Crystal & Case & Method & Remark & Result \\
\hline
WF6 adsorbed on bare Ge(100), with buckled dimers (p(2×2)) & coverage 0.78 per nm², intact & RPBE-D3//r2SCAN+rVV10 & the same calculation in r2SCAN+rVV10 missed its lab check; partly dissociated, with a bond stretched by over 18% & adsorption energy (negative if bound) -0.16 eV \\
F atom adsorbed on the clean Ni(111) surface & 1.20 adsorbates per nm² & RPBE & the same calculation in r2SCAN+rVV10 missed its lab check & adsorption energy (negative if bound) -3.67 eV; adsorption energy (against half a free F2 molecule) -2.69 eV \\
InMe3 adsorbed on Si(100)-(2×1), with one H on each dimer atom & adsorbed without dissociation, 0.85/nm² & RPA@PBEsol//r2SCAN+rVV10 & not checked against measurements; at best metastable, as a reacted form is lower in r2SCAN+rVV10 & adsorption energy (negative if bound) -0.39 eV \\
BH$_3$ on the (110) surface of molybdenum precovered with 5.3 chlorine atoms per nm² & 1.12 nm² of surface per periodic cell & optB88-vdW//rev-vdW-DF2 & the same calculation in rev-vdW-DF2 missed its lab check on clean surfaces & adsorption energy (negative if bound) -2.22 eV; change in adsorption energy from the clean surface (positive if weaker) 0.59 eV \\